K$_{6}$O$_{6}$Pa (R$\bar{3}$) | r2SCAN | bulk over shear modulus: 1.55 | longitudinal sound speed: 3.63 km/s | transverse sound speed: 2.13 km/s | mean sound speed: 2.37 km/s | Debye temperature: 262 K | minimum lattice thermal conductivity: 0.61 W/(m K)
CoCrMgS$_{4}$ (Imma) | r2SCAN | field gradient Vzz (Mg): 0.098 ×10²¹ V/m² | field gradient's asymmetry (Mg): 0.28 | quadrupole coupling size (Mg): 0.474 MHz | highest NQR line (Mg): 0.140 MHz | field gradient Vzz (Co): -1.37 ×10²¹ V/m² | field gradient's asymmetry (Co): 0.35
CeNaS$_{4}$Zr (Imma) | HSE06 | calculated band gap: 1.85 eV
Cu$_{4}$Sc$_{2}$Zn$_{3}$ (C2/m) | r2SCAN | permittivity at 633 nm (ε1): -9.0 | permittivity at 633 nm (ε2): 13
CrSnTe$_{3}$ (R$\bar{3}$) | r2SCAN+rVV10 | energy of formation: -0.26 eV/atom
Ti3CO3 (P21/m) | r2SCAN | mean Bader charge (Ti): 1.95 e | mean Bader charge (C): -1.97 e | mean Bader charge (O): -1.30 e
Al$_{4}$TaV$_{2}$ (I4/mmm) | r2SCAN | elastic constant (C11): 267 GPa | elastic constant (C12): 110 GPa | elastic constant (C13): 57.8 GPa | elastic constant (C33): 263 GPa | elastic constant (C44): 94.1 GPa | elastic constant (C66): 140 GPa
MoRu2 (P63/mmc) | r2SCAN | interband ε2 (0.5 eV): 138 | interband ε2 (0.75 eV): 91 | interband ε2 (1 eV): 90 | interband ε2 (1.25 eV): 77 | interband ε2 (1.5 eV): 71 | interband ε2 (2 eV): 49
HRbSe (P2$_{1}$/m) | r2SCAN+rVV10 shifted to the HSE06 gap | refractive index at long wavelengths: 1.76 | electronic permittivity: 3.09 | refractive index at 589 nm: 1.81 | birefringence at long wavelengths: 0.011 | birefringence at 589 nm: 0.007 | Abbe number: 20
BiPdSb (P2$_{1}$/m), 121Sb Mössbauer spectrum | r2SCAN+rVV10 | isomer shift against InSb (Sb): -2.08 mm/s | quadrupole coupling (Sb): -2.96 mm/s | field gradient Vzz (Sb): 6.75 ×10²¹ V/m² | field gradient's asymmetry (Sb): 0.36
BaS (P6$_{3}$/mmc) | r2SCAN+rVV10 | electron mass (in the ab plane): 0.73 m_e | electron mass (along c): 0.43 m_e
EuLu$_{2}$Se$_{4}$ (Pnma) | r2SCAN+rVV10 | volume: 25.8 Å³/atom